| Crystal | System | Method | Remark | Result |
|---|---|---|---|---|
| clean Mo(110) | reaction Mo(CO)6 → Mo(CO)5* + CO* at a full inhibitor layer of 1-octanethiol (bound by OctSH → C8H17S* + ½ H2; 5.9 per nm²), less one molecule per cell,, surface cell area 1.54 nm² | optB88-vdW//r2SCAN+rVV10 | not checked against measurements; the reference layer relaxed to a lower form; the top may be a constrained point on the way into the layer | saddle-point energy relative to the isolated reactants 3.59 eV; ΔETS, inhibited minus uninhibited surface, each at its best site 7.90 eV |
| clean Ru(0001) | reaction HfCl4 → HfCl4* (between the inhibitors) at a full inhibitor layer of ethanol (bound by EtOH → C2H5O* + ½ H2; 5.7 per nm²), surface cell area 1.57 nm² | optB88-vdW//r2SCAN+rVV10 | not checked against measurements; the inhibitors move aside, over an unknown barrier; the top may be a constrained point on the way into the layer | saddle-point energy relative to the isolated reactants -0.22 eV; ΔE‡ (from the adsorbed state) 0.10 eV |
| a-SiO2 (4.1 OH/nm²) | reaction Ru(tmm)(CO)3 → Ru(tmm)(CO)2* + CO (Ru(tmm)(CO)3 = tricarbonyl(trimethylenemethane)ruthenium) at a full inhibitor layer of pivalic acid (bound by tBuCOOH + OH* → C5H9O2* + H2O; 2.8 per nm²), surface cell area 1.45 nm² | optB88-vdW//r2SCAN+rVV10 | not checked against measurements; one patch of a glass that a learned potential made; the slab has a lower form | saddle-point energy relative to the isolated reactants 1.67 eV; ΔE‡ (from the adsorbed state) 2.55 eV; ΔETS, inhibited minus uninhibited surface, each at its best site 0.96 eV; final-state energy with products adsorbed, relative to reactants at infinite separation 1.46 eV; reaction energy from the separated reactants to the separated products 1.43 eV |
| a-HfO2 (6.7 OH/nm²) | reaction O-H* + HfCp(NMe2)3 → O-Hf(C5H5)(NMe2)2* + HNMe2 (HfCp(NMe2)3 = (cyclopentadienyl)tris(dimethylamido)hafnium) at a full inhibitor layer of butanoic acid (bound by nPrCOOH + OH* → C4H7O2* + H2O; 5.0 per nm²), surface cell area 1.19 nm² | r2SCAN+rVV10 | not checked against measurements; from a constrained structure, not a true saddle; one patch of a glass that a learned potential made | saddle-point energy relative to the isolated reactants 7.77 eV; ΔE‡ (from the adsorbed state) 8.55 eV; ΔETS, inhibited minus uninhibited surface, each at its best site 9.50 eV |
| clean W(110) | reaction Ru(EtCp)2 → Ru(EtCp)* + EtCp* (Ru(EtCp)2 = bis(ethylcyclopentadienyl)ruthenium) at a full inhibitor layer of 3-hexyne (bound by hexyne → C6H9* + ½ H2; 3.4 per nm²), surface cell area 1.48 nm² | rev-vdW-DF2//r2SCAN+rVV10 | not checked against measurements; from a constrained structure, not a true saddle; its electronic state is in doubt | saddle-point energy relative to the isolated reactants 8.44 eV; ΔE‡ (from the adsorbed state) 9.11 eV; ΔETS, inhibited minus uninhibited surface, each at its best site 11.33 eV |
| amorphous Si3N4 with 4.3 NH2 and 4.3 NH per nm², carrying the product of Mo(C6H6)2 → Mo(C6H6)* + C6H6 | reaction Mo(C6H6)* + H2 → MoH(C6H6·H)*, surface cell area 1.16 nm² | optB88-vdW//r2SCAN+rVV10 | not checked against measurements; a lower path may exist; its edge-sharing tetrahedra may be unusually reactive; one patch of a glass that a learned potential made; the precursor's own reaction is doubtful; the slab has a lower form | saddle-point energy relative to the isolated reactants 0.76 eV |
| a-Al2O3 (7.2 OH/nm²) | reaction [C5HF6O2]* + MoCl5 → Cl* + [C5HF6O2]MoCl4* at a full inhibitor layer of hexafluoroacetylacetone (enol) (bound by Hhfac + OH* → C5HO2F6* + H2O; 2.7 per nm²), surface cell area 1.11 nm² | rev-vdW-DF2//r2SCAN+rVV10 | not checked against measurements; from a constrained structure, not a true saddle; one patch of a glass that a learned potential made; the slab has a lower form | saddle-point energy relative to the isolated reactants 3.24 eV; ΔE‡ (from the adsorbed state) 3.64 eV |
| bare TiN(100) | reaction Mo(cht)(CO)3 → MoC10H8O3* (in which its C bonds to the surface's N; Mo(cht)(CO)3 = tricarbonyl(cycloheptatriene)molybdenum), 1.16 nm² cell | rev-vdW-DF2//r2SCAN+rVV10 | r2SCAN+rVV10 missed its lab check on barriers | saddle-point energy relative to the isolated reactants -0.56 eV |
| clean Cu(111) | reaction Ru(EtCp)2 → C14H17Ru* + H* (by C-H scission; Ru(EtCp)2 = bis(ethylcyclopentadienyl)ruthenium) at a full inhibitor layer of acetylacetone (enol) (bound by Hacac → C5H7O2* + ½ H2; 2.7 per nm²), less one molecule per cell,, surface cell area 1.48 nm² | rev-vdW-DF2//r2SCAN+rVV10 | not checked against measurements; the inhibitors move aside, over an unknown barrier | saddle-point energy relative to the isolated reactants 1.25 eV; ΔE‡ (from the adsorbed state) 2.03 eV; ΔETS, inhibited minus uninhibited surface, each at its best site 0.91 eV; final-state energy with products adsorbed, relative to reactants at infinite separation 0.75 eV |
| amorphous SiO2 containing one OH for every six silicon atoms (simulated as Si36O75H6) | reaction Si-O + HF → Si-F + H-O of one molecule with one Si-O bond, for one representative 1.62 Å Si–O bond, attacked Si coordinated by 4 O, leaving O by 2 Si, Si–O–Si angle 131° | r2SCAN on r2SCAN+rVV10 geometries | barely checked against measurements; the glass is a bond-switching model; probably about 0.2 eV too low, to judge by coupled cluster on molecules; the attacked bond doesn't fully break | saddle-point energy (isolated molecule + pristine glass taken as zero) 1.06 eV; activation energy relative to the molecule's lowest-energy state next to the bond 0.73 eV |
| vitreous HfAl2O5 | reaction Al-O + NH3 → Al-NH2 + H-O of one molecule with one Al-O bond, for cleavage of one typical Al–O bond of length 1.79 Å, Al center bound to 4 O, departing O bound to 1 Al and 2 Hf, angles at O of 120° and 128° to the bond | r2SCAN+rVV10 | barely checked against measurements; a learned potential made the glass; other bonds change too; probably about 0.2 eV too low, to judge by coupled cluster on molecules; the search is unsure in glasses with a metal; the attacked bond doesn't fully break; a higher saddle may lie on the way | saddle-point energy (isolated molecule + pristine glass taken as zero) 2.61 eV |